{"formula": "Cu₃In₄ intermetallic", "sg": "R3̄m, No. 166", "xc": "MACE-MPA-0 (machine-learned potential)", "volume per atom [Å³/atom]": 19.6}
{"formula": "Ca₃Ag₂Zn intermetallic", "sg": "P2/m, No. 10", "xc": "HSE06 hybrid DFT", "computed E_gap [eV]": 0.00}
{"formula": "PdNiCuSn intermetallic", "sg": "I4̄m2, No. 119", "xc": "DFT (PBEsol)", "a [Å]": 3.893, "c lattice constant [Å]": 7.374, "mass density [g/cm³]": 10.32, "mean nearest-neighbour (NN) spacing [Å]": 2.681}
{"formula": "Cu₃Sn₄ intermetallic", "sg": "C2/m, No. 12", "xc": "DFT (PBEsol)", "bulk modulus K [GPa]": 83}
{"formula": "bismuth thallium fluoride BiTlF₆", "sg": "R3̄, No. 148", "case": "(101̄0)-plane biaxial strain: +1.2%", "xc": "r2SCAN meta-GGA", "volume per atom [Å³/atom]": 17.6}
{"formula": "W₃TiRh₂ intermetallic", "sg": "Fmm2, No. 42", "xc": "HSE06 hybrid DFT", "volume per atom [Å³/atom]": 15.5}
{"formula": "ordered MgS₀.₂₅Te₀.₇₅", "sg": "Pmn2₁, No. 31", "xc": "DFT (PBEsol)", "average ε∞": 5.377, "direction-averaged n(0)": 2.319}
{"formula": "Al₂NP", "sg": "P3m1, No. 156", "case": "(112̄0)-plane biaxial strain: +1.6%", "xc": "PET-OMat-S (machine-learned potential)", "elastic strain energy [meV atom⁻¹]": 5.676, "mean in-plane normal stress in the tension-positive convention [GPa]": 3.679}
{"formula": "ordered Mg₀.₂₅Hg₀.₇₅Te", "sg": "Amm2, No. 38", "xc": "revPBE0", "volume per atom [Å³/atom]": 35.6}
{"formula": "Cd₂MgHg₂ZnS₆", "sg": "Cm, No. 8", "xc": "HSE06 hybrid DFT", "mass density [g/cm³]": 5.198, "mean nearest-neighbour (NN) spacing [Å]": 2.461, "a [Å]": 15.12, "cell parameter along the b axis [Å]": 4.091, "c lattice constant [Å]": 9.721, "lattice parameter β (conventional cell) [deg]": 105.3}
{"formula": "beta-Y₂Si₂O₇", "case": "(001)-plane biaxial strain: +1%", "xc": "r2SCAN meta-GGA", "remark": "without LO-TO splitting", "highest phonon wavenumber at q = 0 (without LO–TO splitting) [cm⁻¹]": 1067}
{"formula": "CsRbK2Se2", "sg": "P4mm", "xc": "r2SCAN meta-GGA", "formation energy per atom [eV/atom]": -1.28}